Calculated properties

Li2MgHfO4 (space group I-4m2) | r2SCANh | calculated band-gap energy 5.07 eV
sodium beryllium phosphide NaBeP (space group P4/nmm) | r2SCANh | calculated band-gap energy 2.40 eV
magnesium plumbide (Mg₂Pb) (space group Fm3̄m) | DFT-r2SCAN | calculated band-gap energy 0.26 eV
NaTiF3 (space group Fddd) | r2SCAN+U | calculated band-gap energy 1.47 eV
actinium nickel rhenium oxide Ac₂NiReO₆ (space group R3̄) | r2SCAN+U+rVV10 | calculated band-gap energy 1.68 eV
manganese monochloride (MnCl) (space group R3̄m) | r2SCANh | calculated band-gap energy 2.39 eV
barium lutetium bismuth oxide Ba₂LuBiO₆ (space group I4/m) | G0W0 with spin-orbit coupling | calculated band-gap energy 3.60 eV
beryllium metaphosphate (BeP₂O₆) (space group P6/mcc) | DFT-HSE06 | calculated band-gap energy 7.69 eV